DFT results

We ran HSE on Ag₄MoTe₄ (space group I-42m) (remark: doubtful: it includes the strain energy of another functional's geometry) and found that its formation energy is -0.05 eV/atom.
We ran rev-vdW-DF2 on Hf₃SSe₅ (space group P31m) and found that its formation energy is -1.41 eV/atom.
We ran mBEEF on Hf₃Zr₃AgSb₂ (space group P-62m) and found that its formation energy is -0.48 eV/atom.
We ran GGA-PBEsol on Ti₂Co₃Mg₂ (space group R3m) and found that its formation energy is 0.14 eV/atom.
We ran PET-OMat-S (machine-learned potential) on Ti4MoCo3 (space group P4/mmm) and found that its formation energy is -0.32 eV/atom.
When FeCuSbAsSe₆ (space group R3) is calculated with GGA-PBEsol, the formation energy is -0.12 eV/atom.
When Pt₂Si₃ (space group P6₃/mmc) is calculated with r²SCAN, the formation energy is -0.54 eV/atom.
When Ga₂Ge₂O₇ (space group C2/c) is calculated with DFT-LDA (remark: doubtful: it includes the strain energy of another functional's geometry), the formation energy is -2.07 eV/atom.
We ran GGA-PBEsol on FeCo₄Al₅ (space group P4/mmm) and found that its formation energy is -0.58 eV/atom.
We ran HSE on Pb₄CdS₅ (space group R-3m) and found that its formation energy is -0.55 eV/atom.
When Ti₃Co₅Al₂ (space group P4/mmm) is calculated with GGA-PBEsol, the formation energy is -0.53 eV/atom.
When YNi2O6 (space group P-31m) is calculated with RPA@r2SCAN, the formation energy is -1.48 eV/atom.
We ran PET-OMat-S (machine-learned potential) on La2Rh4FeBi3 (space group P-4m2) (remark: not the ground state) and found that its formation energy is -0.41 eV/atom.
We ran GGA-PBEsol on Pt7Cu (space group Fm-3m) and found that its formation energy is -0.08 eV/atom.
We ran r²SCAN on ZnSc₂HfO₆ (space group P-6m2) and found that its formation energy is -3.18 eV/atom.
When InBPSb (space group P3m1) is calculated with r²SCAN, the formation energy is 0.06 eV/atom.